Formula; System; Method; Remark; Quadrupole interaction constant C_Q of the ⁷¹Ga nucleus [MHz]
amorphous InGaZnO₄ with a low mass density of 4.75 g cm⁻³; "Ga atom (bonded to 4 O; 4.00 Å from the defect) at an O vacancy (charge 0; the missing O was bonded to 3 In; nearest metals In at 1.8 Å, In at 1.9 Å, In at 2.3 Å, Ga at 3.2 Å and Zn at 3.6 Å)"; HSE06 on r²SCAN geometries; "such values missed their lab check; a learned potential made the glass"; 11.7